| Formula | System | Theory | Remark | Reaction energy from the separated reactants to the separated products [eV] |
|---|---|---|---|---|
| OH-terminated amorphous HfO2 (6.7 OH nm⁻²) | reaction O-H* + Hf(NO3)4 → O-Hf(NO3)3* + HNO3 at a full inhibitor layer of aniline (bound by aniline + OH* → C6H6N* + H2O; 4.2 per nm²), supercell area of 1.19 nm² | HSE06-D3(BJ)//r²SCAN+rVV10 | not checked against measurements; a surface atom is drawn up, over an unknown barrier; one patch of a glass that a learned potential made | 2.22 |